At the r2SCAN+rVV10 level, O3* on rutile GeO2(110) fluorinated with 5.6 on-top and 5.6 bridging F per nm² (molecular adsorption, coverage 0.93 nm⁻²) shows an adsorbate charge state from Bader charge analysis (net charge, electron gain negative) of 0.01 e and a vacuum level shift upon adsorption of -0.23 eV.

At the r2SCAN+rVV10 level, a lone Zr ad-atom on Ta(100) (remark: functionals disagree on its spin) shows a shortest adatom–Ta bond length at the global-minimum site of 2.85 Å, a height above the topmost atom of the clean surface at the most stable adsorption site of 1.75 Å, a Bader charge at the lowest-energy site of 0.33 e and an absolute value of the Hirshfeld-projected spin moment on the adatom, most stable site of 1.19 μB.

According to r²SCAN, Sc at the Mo(110)/TiN(111) coincidence interface with N-terminated TiN (area per solute 0.98 nm², supercell with 14:13 surface cells, rotation angle 0.8°, in-plane strains in TiN of 0.2% and -2.7%) (remark: not checked against measurements; an idealized interface, with no sites tried inside the TiN) has an energy change on moving the solute from a substitutional site in bulk Mo to the most stable segregation site of -2.01 eV.

At the HSE06 level, Mo replacing Ti in antiferrodistortive strontium titanate (charge 0, spin 1, about C4h symmetry, nucleus: O with 2 Ti at 1.92 to 1.98 Å and 3 Sr at 2.75 to 2.77 Å, 4.37 Å from the atom with the most spin, mean of 8 alike) (remark: some of the distortion may be the host's own) shows an isotropic part of the ¹⁷O hyperfine tensor of -0.17 MHz, an axial component of the ¹⁷O hyperfine tensor, (A∥ − A_iso)/2 of -0.20 MHz, a ¹⁷O nuclear quadrupole coupling e²Qq/h of -1.13 MHz, an asymmetry parameter of the electric-field-gradient (EFG) tensor of 0.11 and a ∫(ρ↑ − ρ↓) dV over the atom's Voronoi cell of 0.003 electrons.